Calculated properties

The (100) surface of ZrTiSi2 (space group Pmn21) (5.6 Å film) was studied in optB88-vdW (remark: doubtful: it includes the strain energy of another functional's geometry), where its surface energy equals 1.9 J/m².

Within LDA, the orthorhombic NiGe(001) surface (slab thickness = 11.5 Å) (remark: doubtful: it includes the strain energy of another functional's geometry) is found to have a surface energy of 1.9 J/m².

Within PET-MAD-S 1.6 (machine-learned potential), the Sc5InN6(010) surface (space group Cmmm) (slab thickness = 13.7 Å) is found to have a surface energy of 1.4 J/m².

Within r2SCAN, the ordered PdSi0.5Ge0.5(010) surface (space group Pmc21) (slab thickness = 6.2 Å) is found to have a surface energy of 1.6 J/m².

Within SevenNet-0 (machine-learned potential), the (010) surface of TaWMo2 (space group Cmm2) (6.8 Å film) is found to have a surface energy of 2.9 J/m².

Within MACE-MPA-0+D3(BJ) (machine-learned potential), the SnS2(001) surface (space group Fd-3m) (slab thickness = 7.8 Å) is found to have a surface energy of 0.6 J/m².

the ZrSiC2(10-10) surface (space group P63mc) (slab thickness = 14.6 Å) was studied in PBE (remark: doubtful: the cells may differ in a second way, such as a distortion that only some of them made, so their differences needn't come from the stated change), where its surface energy equals 1.1 J/m².

Within SevenNet-l3i5 (machine-learned potential), the (11-20) surface of BaSrHgAs2 (space group P3m1) (9.2 Å film) is found to have a surface energy of 0.2 J/m².

Within PBEsol, the (001) surface plane of sylvite (KCl) (slab thickness = 6.2 Å) is found to have a surface energy of 0.1 J/m². In the lab, it shows a surface energy of 0.11 J/m² ((001) face, extrapolated to 0 K, cleavage or contact angle).

the LiFeP(100) surface (space group P4/nmm) (slab thickness = 3.6 Å) was studied in r2SCAN+rVV10 (remark: doubtful: it includes the strain energy of another functional's geometry), where its surface energy equals 1.8 J/m².

Within PET-MAD-S 1.6 (machine-learned potential), the Ta2NbC3(001) surface (space group Immm) (slab thickness = 9.5 Å) is found to have a surface energy of 3.6 J/m².

the β-GaN(110) surface (slab thickness = 7.9 Å) was studied in PBEsol, where its surface energy equals 2.0 J/m².

the fcc Pd(110) surface (slab thickness = 9.6 Å) was studied in EAM (force field), where its surface energy equals 1.5 J/m². As measured, Pd (fcc, Fm-3m) has a mean surface energy of 2.1 J/m².

Within r2SCAN, the FeMoSi2(100) surface (space group P21) (slab thickness = 9.3 Å) (remark: doubtful: it includes the strain energy of another functional's geometry) is found to have a surface energy of 2.6 J/m².

the HfN(10-10) surface (space group P63/mmc) (slab thickness = 10.8 Å) was studied in PBE (remark: doubtful: it includes the strain energy of another functional's geometry), where its surface energy equals 2.1 J/m².

the ordered Mg0.5Zn0.5O(11-20) surface (space group R-3m) (slab thickness = 6.0 Å) was studied in PBE+D3 (remark: doubtful: it includes the strain energy of another functional's geometry), where its surface energy equals 2.2 J/m².